Computed values

crystal; case; functional; remark; ²⁹Si isotropic hyperfine coupling constant [MHz]; b(²⁹Si) (A∥ = a + 2b) [MHz]
c-Si; Au_{Si}-Cr_{i}, charge +1, spin 1, about C3v symmetry, nucleus: Si with 4 Si at 2.34 to 2.41 Å and 1 Cr at 2.50 Å, 2.5 Å from the atom with the most spin, mean of 3 alike; r2SCAN on HSE06 geometries; "may be spin-contaminated; the isotropic part lacks core polarization"; 22.3; 2.45
4H-SiC; B_{Si}-Be_{Si}, 4H polytype, charge 0, spin 1/2, on the hexagonal site of Si and the hexagonal site of Si, about C1 symmetry, nucleus: Si with 4 C at 1.86 to 1.93 Å, 1.86 Å from the atom with the most spin; DD-PBE0 on HSE06 geometries; "the cell is far too small for this state; the isotropic part lacks core polarization"; 8.61; -0.82